Simulation summary

Ag4AlSc (space group F-43m), on the lattice of ScCu4Al
functional: GGA-PBEsol
lowest zone-centre optic mode frequency (negative when imaginary): -107.2 cm-1

ordered Sr0.5Ca0.5Br (space group R-3m)
functional: GGA-PBEsol
lowest zone-centre optic mode frequency (negative when imaginary): 32.45 cm-1

CrLu2O6 (space group I-42m), +1.5% shear strain between [110] and [001]
functional: r²SCAN
lowest zone-centre optic mode frequency (negative when imaginary): 74.57 cm-1
average high-frequency dielectric constant: 4.293
long-wavelength refractive index n∞ averaged over polarisation directions: 2.072

O2SrZn (space group R-3m), at 12 GPa
functional: HSE
lowest zone-centre optic mode frequency (negative when imaginary): 107.3 cm-1

As2BaGeO8 (space group C2/m)
functional: r²SCAN
lowest zone-centre optic mode frequency (negative when imaginary): 66.09 cm-1
average high-frequency dielectric constant: 3.114
long-wavelength refractive index n∞ averaged over polarisation directions: 1.764

GaAl2N3 (space group I-4m2), +0.8% uniaxial strain along [100]
functional: GGA-PBEsol
lowest zone-centre optic mode frequency (negative when imaginary): 211.6 cm-1
mean κ_lat (T = 300 K): 114.8 W m-1 K-1
lattice thermal conductivity perpendicular to the c axis at 300 K: 135.6 W m-1 K-1
average κL at 300 K (isotopically pure): 120.0 W m-1 K-1

VSnS2Se2 (space group P-3m1), -1% biaxial strain in the (0001) plane
functional: rVV10
lowest zone-centre optic mode frequency (negative when imaginary): 27.85 cm-1

ordered Ge0.25Si0.75 (space group P-4m2), +1.5% biaxial strain in the (001) plane
functional: GGA-PBEsol
lowest zone-centre optic mode frequency (negative when imaginary): 117.6 cm-1
mean κ_lat (T = 300 K): 68.88 W m-1 K-1
lattice thermal conductivity perpendicular to the c axis at 300 K: 74.24 W m-1 K-1
average κL at 300 K (isotopically pure): 75.94 W m-1 K-1
measured: Ge0.25Si0.75 (alloy, amorphous): thermal conductivity = 0.76 W/(m K) (298 K, sputtered film, out-of-plane), thermal conductivity = 0.76 W/(m K) (298 K, cross-plane, sputtered film)